Calculated properties

At the HSE level, vanadium (V, which isn't a vacancy) on Si's site next to interstitial F in 4H-SiC (P63mc) (4H polytype, charge +1, spin 1/2, on the quasi-cubic site of Si, about C1 symmetry, nucleus: Si with 4 C at 1.82 to 1.97 Å and 1 V at 2.57 Å, 2.57 Å from the atom with the most spin) (remark: the isotropic part lacks core polarization) shows a ²⁹Si isotropic hyperfine coupling constant of -17.3 MHz and an anisotropic part b of the silicon-29 hyperfine interaction (where A∥ = a + 2b) of -0.53 MHz.
According to PBEsol on HSE06 geometries, the (Se_Si–H_i) defect complex in diamond cubic Si (charge 0, spin 1/2, about C3v symmetry, nucleus: Si with 4 Si at 2.35 to 2.36 Å, 3.76 Å from the atom with the most spin, mean of 6 alike) (remark: the cell is far too small for this state; the isotropic part lacks core polarization) has a ²⁹Si isotropic hyperfine coupling constant of -18.6 MHz and an anisotropic part b of the silicon-29 hyperfine interaction (where A∥ = a + 2b) of -0.77 MHz.